| Compound | Symmetry | Case | Theory | Remark | Result |
|---|---|---|---|---|---|
| Mo | Im-3m | interstitial Br, most stable site, Br next to 5 Mo, host Mo displaced off the lattice sites | r2SCAN | rough, from a coarse k-mesh | relaxation volume 24.8 Å^3 |
| gas-phase dissociative electron attachment e⁻ + Ge(vinyl)2 → Ge(vinyl) + C2H3⁻ | - | - | CCSD(T)//ωB97X-D3(BJ) | not checked against measurements | thermochemical onset at 0 K 2.58 eV |
| gas-phase reaction Ge(dmap)2 + H2O → Ge(OH)(dmap) + Hdmap | - | dmap: 1-dimethylamino-2-propoxo | PBE0-D3(BJ) | - | imaginary frequency of the transition state (absolute value) 872 cm^-1; RTS(O-H) for bond breaking 1.279 Å; RTS(Ge-O) for bond breaking 2.119 Å; TS O-H bond distance (bond being made) 1.149 Å; TS Ge-O bond distance (bond being made) 1.972 Å |
| amorphous InGaZnO4 surface bearing 6.9 OH per square nanometre | - | etch step *Zn + *OH + HCl(g) → *Zn-Cl + H2O(g) (HCl turning OH into H2O, with its Cl going to Zn), 1.16 nm² surface cell | HSE06-D3(BJ)//r2SCAN+rVV10 | not checked against measurements; one patch of a glass that a learned potential made; the surface is metastable, as it has a lower form | reaction energy from the separated reactants to the separated products, at the best site found -0.92 eV |
| a-InGaO (In:Ga = 1:1) | - | Ga atom (bonded to 4 O at 1.83 to 1.87 Å) (the lower in coupling of 2 such), pristine structure from quench run 3 | r2SCAN with semicore states | such values missed their lab check; a learned potential made the glass | ⁷¹Ga quadrupole coupling C_Q (eQV_zz/h) -3.9 MHz |
| α-cristobalite SiO2(101) with 4.9 single silanols per nm² | - | Hf atom (in C6H18HfMgN3O; bonded to O and 3 N) of the adsorbed product of the step Mg-O-H* + Hf(NMe2)4 → Mg-O-Hf(NMe2)3* + HNMe2 (earlier: MgCp2 binds at O-H and loses Cp as CpH, then H2O replaces the grafted group's Cp with OH, releasing CpH), coverage 0.61 per nm² | HSE06 ΔSCF on r2SCAN+rVV10 geometries | its lab check passed, but had no case like this; its calibration, in a metal, may not carry over; the product may have lower forms; less sure for a transition metal in a compound | hafnium 4f7/2 ionisation energy referred to the adsorbate-free surface's vacuum level after calibration against a single measured line 20.90 eV |
| bixbyite In2O3 | Ia-3 | Te on O's site, charge +2, atom: O with 1 Te at 1.97 Å and 3 In at 2.24 to 2.40 Å, 2.0 Å from the defect | PBEsol ΔSCF on r2SCAN geometries | such values missed their lab check | EB(O 1s) − EB(O 1s, perfect crystal) 1.68 eV |
| rutile TiO2 | P42/mnm | Al on Ti's site, charge +1, spin 1, about Cs symmetry, nucleus: Al with 6 O at 1.87 to 1.95 Å, part of the defect, 1.95 Å from the atom with the most spin | DD-PBE0 on HSE06 geometries | the isotropic part lacks core polarization | a_iso(²⁷Al) -18.5 MHz; axial hyperfine coupling constant b of ²⁷Al with A∥ = a + 2b -0.53 MHz |
| amorphous mixed oxide of indium, gallium and zinc in the atomic proportions 4:1:1 | - | O atom (of a hydroxyl; neighbours In at 2.12 Å (which has 6 O), In at 2.20 Å (6 O), In at 2.38 Å (6 O); H at 0.984 Å; 0.98 Å from the defect) at interstitial H (charge +1; as a hydroxyl; nearest metals In at 2.7 Å, In at 2.7 Å, In at 2.8 Å, In at 3.0 Å and In at 3.1 Å) | r2SCAN | not checked against measurements; a learned potential made the glass; the structure isn't a minimum in HSE06; includes a lasting rearrangement of the glass; without the cell's charged background, about 0.2 eV higher per unit of positive charge; with the core hole its sign may differ | initial-state contribution to the O 1s binding energy shift from the average over O atoms in the defect-free film 0.80 eV; ΔEB(O 1s, initial state) with respect to the same site in the defect-free cell 1.03 eV |
| bare (010) surface of NiSi (space group Pnma, b < a and b < c) | - | Cl atom (bonded to Si of the surface; one of 2 alike) of reacted Si2Cl6 (split into Cl4Si2 (on Ni and Si) and 2 × Cl (on Si)), surface coverage 0.89 nm⁻² | RPBE ΔSCF on r2SCAN+rVV10 geometries | not checked against measurements; the thin slab distorts; the surface is metastable, as it has a lower form; other products may be lower | ΔEB(Cl 2p3/2) relative to Si-bonded Cl in Si2Cl6 gas with the surface's pre-adsorption work function added -3.20 eV |
| gas-phase dissociation InMeCl → InMe + Cl | - | - | ωB97M-V//ωB97X-D3(BJ) | not checked against measurements | energy required to break the bond at T = 0 K 2.77 eV |
| 3-atom Pt cluster on the TiN(111) surface terminated with a monolayer of O substituting for the next N layer | - | best structure from the search, no reaction with the substrate | RPBE | the same calculation in r2SCAN+rVV10 missed its lab check; a much lower form may have been missed; rests on an intact structure that is metastable against reacting with the surface; a cluster reacted with the surface in this method; an idealized termination | formation energy per atom with respect to bulk metal 2.23 eV; average binding energy per atom of the supported cluster, free-atom reference (positive = bound) 2.60 eV |